Task: estimate the DFT (r2SCAN) result for the (001) surface of RuBiAs (P21/c) (9.0 Å film).
Answer: surface energy 1.0 J/m2

Task: estimate the hybrid DFT (HSE06) result for Os₄SiGe₃ (R3).
Answer: density 14.62 g/cm³, mean distance to the nearest neighbour 2.411 Å, lattice constant a 6.899 Å, lattice constant c 8.323 Å, mean distance from Ge to its 4 nearest neighbours 2.459 Å and mean distance from Si to its 4 nearest neighbours 2.408 Å

Q: What does DFT-PBEsol give for Al₂Ga₄PSb₃As₂ (P1)?
A: The formation energy is -0.2 eV/atom.

Q: What does AM05 give for C on the O site (C(O)) (site 3 of 3) in V₂CaO₆ (C2/m) (on 1 of 18 sublattice sites)?
A: The net spin moment of the cell is 2 μB.

Task: estimate the HISS+SOC result for the (010) surface of Na₂CsH₂F (Immm) (4.6-Å-thick slab).
Answer: electron affinity 0.6 eV

Task: estimate the hybrid DFT (HSE06) result for Sc₂AsPO₆ (R3m).
Answer: elastic constant C44 22.82 GPa, energy of mixing from ScAsO3 and ScPO3 in the R3m structure 4.646 meV/atom, Poisson's ratio (Hill average) 0.356, longitudinal speed of sound in a polycrystal 6.344 km/s, transverse speed of sound in a polycrystal 3.000 km/s and elastic Debye temperature 412.5 K

Task: estimate the DFT-PBEsol result for LiAlS2 (I-42d).
Answer: volume 20 Å³/atom

Q: What does OFR2 give for Ge on the Ga site (Ge(Ga)) (14-fold site) in Ga₃Co₄Mn (R3̄m) (on 1 of 12 sublattice sites) (remark: doubtful: the average over energy may be far from the value at the Fermi level itself, and can even change the other way)?
A: The spin polarisation near the Fermi level is 31.92 %.

Task: estimate the DFT (LDA) result for ZnCaPH (R3̄m) (remark: doubtful: it includes the strain energy of another functional's geometry).
Answer: formation energy -0.8 eV/atom

Task: estimate the BEEF-vdW result for Co2NiPt3Si6 (Pm).
Answer: density of states within about 0.4 eV of the Fermi level 0.292 states/eV per atom and energy of mixing from CoNi2Si3 and CoPt2Si3 in the P21/m structure 10.65 meV/atom

Task: estimate the WC result for the (100) surface of Mg2Cd3Te5 (Imm2) (4.6 Å film).
Answer: ionization potential 5.6 eV

Task: estimate the r2SCAN+rVV10 result for a neutral Te vacancy (site 1 of 6) in W2MoTe6 (P3m1) (36-atom cell).
Answer: calculated widest gap near the Fermi level 0.366 eV and calculated gap between filled and empty levels 0.366 eV

Q: What does BLYP give for SrNi2Zn3 (P6/mmm)?
A: The density of states within about 0.4 eV of the Fermi level is 0.526 states/eV per atom.

Task: estimate the BLYP result for K substituting for W (5-fold site) in La2W2O9 (P-1) (1 in 4) (remark: doubtful: it includes the strain energy of another functional's geometry).
Answer: substitution energy 11.6 eV

Q: What does hybrid DFT (HSE06) give for Zn₃Cd₄MgS₈ (P3m1) (remark: doubtful: it includes the strain energy of another functional's geometry)?
A: The formation energy is -0.9 eV/atom.

Task: estimate the r2SCAN+rVV10 result for MoZr₂Ti₂C₅ (R3m).
Answer: density of states within about 0.4 eV of the Fermi level 0.241 states/eV per atom